Computed values

formula	symmetry	case	functional	remark	result
Ba2CoNbO6	I4/mmm	at T = 600 K	r2SCAN+U	-	50% quantile of the κ_L-weighted phonon frequency distribution for a 100 nm grain size 109 cm⁻¹; 90% quantile of the κ_L-weighted phonon frequency distribution for a 100 nm grain size 296 cm⁻¹
Ag3BO3	R-3c	-	r²SCAN	-	average phonon frequency of the Ag atoms 100 cm⁻¹; average phonon frequency of the B atoms 864 cm⁻¹; average phonon frequency of the O atoms 465 cm⁻¹
K2B6H6	Fm-3m	-	r²SCAN	-	phonon free energy at 50 K 160 meV/atom; phonon free energy at 100 K 158 meV/atom; phonon free energy at 200 K 150 meV/atom; phonon free energy at 298 K 138 meV/atom; phonon free energy at 600 K 79 meV/atom; phonon free energy at 1000 K -43 meV/atom
CuGeS3	P2_1/m	at T = 600 K	r2SCAN+rVV10	metallic, and in good metals electrons carry most of the heat; the lattice part leaves out scattering by electrons, so may be too high	a-axis phonon thermal conductivity κ_ph 2.2 W/(m·K); lattice thermal conductivity κ_l in the b direction 5.8 W/(m·K); lattice thermal conductivity along the c axis 0.48 W/(m·K)
hexagonal Cd(OH)2	-	-	r2SCAN and r2SCAN+rVV10	-	highest polar LO phonon frequency 3776 cm⁻¹
C14 MoBe2	P6_3/mmc	-	r²SCAN	-	ω_max 697 cm⁻¹; DOS-weighted average phonon frequency ω_av 416 cm⁻¹; equivalent Debye temperature for the first phonon frequency moment 797 K; largest gap in the vibrational density of states (VDOS) 103 cm⁻¹; zero-point energy correction 77.3 meV/atom; constant-volume specific heat capacity at 298 K 0.467 J/(g K)
GeNb2O6	Cc	free holes	HSE06+SOC	-	peak τ-scaled power factor σS²/τ at 300 K 7.6 ×10¹⁰ W/(m K² s); peak τ-scaled power factor σS²/τ at 600 K 14 ×10¹⁰ W/(m K² s); peak τ-scaled power factor σS²/τ at 900 K 16 ×10¹⁰ W/(m K² s)
MgPTe3	C2/m	-	r2SCAN+SOC	The undoped crystal's own electrons and holes change the coefficient by 10 μV/K or more up to 10¹⁸ per cm³ at 900 K, and the second set's often at heavier doping and lower temperature too. Those values hang on the gap, and on giving electrons and holes the same relaxation time. r2SCAN usually makes a gap too narrow. HSE06 gives these bands a gap of 1.44 eV	intrinsic carrier concentration n_i at T = 600 K 4.6e+15 cm⁻³; intrinsic carrier concentration n_i at T = 900 K 2.9e+17 cm⁻³
Sr6YFe(BO3)6	R-3	at T = 300 K	r2SCAN+U	-	cubic anharmonic force as a percentage of the harmonic force at classical thermal displacements 13; percentage contribution of four-phonon processes to the scattering of heat-carrying phonons 9; tunnelling contribution as a percentage of thermal conductivity 22
Ga2Se3	I4_1md	free holes	r2SCAN+SOC	-	peak τ-scaled power factor σS²/τ at 300 K 7.5 ×10¹⁰ W/(m K² s); peak τ-scaled power factor σS²/τ at 600 K 22 ×10¹⁰ W/(m K² s); peak τ-scaled power factor σS²/τ at 900 K 34 ×10¹⁰ W/(m K² s)
Be2Ge2As3P	C2	-	r²SCAN	-	elastic modulus c11 161 GPa; elastic modulus c12 48.9 GPa; elastic modulus c13 31.9 GPa; elastic modulus c22 141 GPa; elastic modulus c23 50.8 GPa; elastic modulus c33 158 GPa
Sr3LaP3	P2_13	-	r2SCAN+rVV10 and r2SCAN	-	average longitudinal optical (LO) phonon energy 32 meV